DFT results

Compound & Symmetry & Case & Theory & Calculated energy gap [eV] \\
\hline
TiPd2O6 & P-31m & at the lattice parameters of ZrPd2O6 & HSE & 2.02 \\
Pb3Zn2Se5 & R3m & - & optB88-vdW & 0.74 \\